| formula | functional | remark | result |
|---|---|---|---|
| gas-phase reaction Al2(CH3)4Cl2 → 2 Al(CH3)2Cl | RPBE//PBE0-D3(BJ) | not checked against measurements | dissociation enthalpy (T = 298 K) 83.7 kJ/mol |
| gas-phase reaction [BCl2(OiPr)]2 → 2 BCl2(OiPr) | ωB97M-V//PBE0-D3(BJ) | not checked against measurements | ΔH_298K of dissociation 46.6 kJ/mol; Gibbs energy change on reaction at 298 K and 1 bar -24 kJ/mol; Gibbs energy change on reaction at 500 K and 1 bar -72 kJ/mol; Gibbs energy change on reaction at 700 K and 1 bar -119 kJ/mol |
| gas-phase reaction [Ga(SiH3)3]2 → 2 Ga(SiH3)3 | CCSD(T)//PBE0-D3(BJ) | not checked against measurements | ΔH_298K of dissociation 94.2 kJ/mol |
| the gas-phase reaction [GaMe2(OAc)]2 → 2 GaMe2(OAc) | CCSD(T)//PBE0-D3(BJ) | not checked against measurements | ΔH_298K of dissociation 79.0 kJ/mol |
| the gas-phase reaction [Zr(OMe)4]2 → 2 Zr(OMe)4 | ωB97M(2)//PBE0-D3(BJ) | not checked against measurements | ΔH_298K of dissociation 140.2 kJ/mol |
| the gas-phase reaction [LiH]2 → 2 LiH | r²SCAN-D4//PBE0-D3(BJ) | not checked against measurements | ΔH_298K of dissociation 194.7 kJ/mol |
| the gas-phase reaction [TiH4]2 → 2 TiH4 | PBE0-D3(BJ) | not checked against measurements | ΔH_298K of dissociation 193.4 kJ/mol; entropy of reaction, ΔS_rxn (T = 298 K, P = 1 bar) 130 J/(mol K) |
| gas-phase reaction [AgI]2 → 2 AgI | ωB97M-V//PBE0-D3(BJ) | not checked against measurements | ΔH_298K of dissociation 191.9 kJ/mol; Gibbs energy change on reaction at 298 K and 1 bar 149 kJ/mol; Gibbs energy change on reaction at 500 K and 1 bar 118 kJ/mol; Gibbs energy change on reaction at 700 K and 1 bar 86 kJ/mol |
| gas-phase reaction [Al(OMe)3]2 → 2 Al(OMe)3 | ωB97M-V//PBE0-D3(BJ) | not checked against measurements | ΔH_298K of dissociation 265.4 kJ/mol; Gibbs energy change on reaction at 298 K and 1 bar 208 kJ/mol; Gibbs energy change on reaction at 500 K and 1 bar 168 kJ/mol; Gibbs energy change on reaction at 700 K and 1 bar 129 kJ/mol |
| gas-phase reaction [LiBr]2 → 2 LiBr | r²SCAN-D4//PBE0-D3(BJ) | - | ΔH_298K of dissociation 197.3 kJ/mol |
| gas-phase reaction [AlMe2(vinyl)]2 → 2 AlMe2(vinyl) | r²SCAN-D4//PBE0-D3(BJ) | not checked against measurements | ΔH_298K of dissociation 129.3 kJ/mol |
| gas-phase reaction [Sc(SH)3]2 → 2 Sc(SH)3 | ωB97M-V//PBE0-D3(BJ) | not checked against measurements | ΔH_298K of dissociation 223.3 kJ/mol; Gibbs energy change on reaction at 298 K and 1 bar 158 kJ/mol; Gibbs energy change on reaction at 500 K and 1 bar 114 kJ/mol; Gibbs energy change on reaction at 700 K and 1 bar 71 kJ/mol |